Crystal  Space group  System  Theory  Result
tetragonal Al2GaCo3  P4/mmm  -  r2SCAN  Co-projected ⟨ωph⟩ 222 1/cm; Ga-projected ⟨ωph⟩ 199 1/cm; Al-projected ⟨ωph⟩ 329 1/cm
cubic perovskite strontium germanate  -  -  r2SCAN  gravimetric heat capacity (T = 300 K) 0.490 J/g·K
tetragonal cesium tetraphenylborate (C24H20BCs)  I-42m  -  r2SCAN and r2SCAN+rVV10  ordinary refractive index 1.645; n (E ∥ c) 1.628
tetragonal Al2Rh3Ta  P4/mmm  -  PBEsol + spin-orbit coupling  temperature coefficient of resistivity at 300 K 0.35 % per K; resistivity ρ at T = 77 K 1.6 μΩ cm; resistivity of a 8 nm nanowire along the most favorable of the three axes at 300 K 22 μΩ cm; current-weighted carrier mean free path ℓ (300 K) 19 nm; Drude scattering time τ at 300 K 20 fs; carrier thermal conductivity at 300 K according to the Wiedemann–Franz law 84 W/m-K
B2 InRh  -  Rh 3d core electrons, reference: rhodium, in space group 225  r2SCAN  binding energy with respect to EF 306.75 eV; chemical shift of the core level -0.45 eV; initial-state contribution to the binding energy shift -0.66 eV; final-state screening contribution to the chemical shift 0.21 eV
HgZn3S4  Pmn21  -  r2SCAN  total (electronic + ionic) dielectric constant 10.4
Sb2O2(SO4)  P21212  holes  r2SCAN + spin-orbit coupling  Seebeck coefficient at 900 K and a carrier concentration of 1e+18 cm⁻³ 789 μV K⁻¹; Seebeck coefficient at 900 K and a carrier concentration of 1e+19 cm⁻³ 590 μV K⁻¹; Seebeck coefficient at 900 K and a carrier concentration of 1e+20 cm⁻³ 392 μV K⁻¹; Seebeck coefficient at 900 K and a carrier concentration of 1e+21 cm⁻³ 191 μV K⁻¹
Cd2P3Cl  C2/c  -  HSE06 + spin-orbit coupling  σ/τ (undoped, 900 K) 4.6e-05 ×10¹⁸ per Ω m s